Simulation summary

## BiCl2F (P4/mmm)
DFT (r2SCAN) results
remark: doubtful: the cell and its end members may not have kept one structure
energy of mixing from BiF3 and BiCl3 in the Pm-3m structure: -5.512 meV/atom